Ta monovacancy on the Si termination of CuAl$_2$-type Ta$_2$Si(211), ideal cut by PBEsol + transition-state theory with r²SCAN vibrations (remark: the same calculation in r2SCAN missed its lab check on pure metals' adatoms; another, rearranged cut of this plane is lower; this ideal face wouldn't be stable in equilibrium) -> log10 of the defect's own diffusion coefficient in cm²/s at 300 °C (across [-111]) -29.0, log10 of the surface mass-transport diffusivity δD in cm³/s at 100 °C (across [-111], stoichiometric crystal) -56.3, log10 of the surface mass-transport diffusivity δD in cm³/s at 300 °C (across [-111], stoichiometric crystal) -40.3, log10 of the surface mass-transport diffusivity δD in cm³/s at 400 °C (across [-111], stoichiometric crystal) -35.8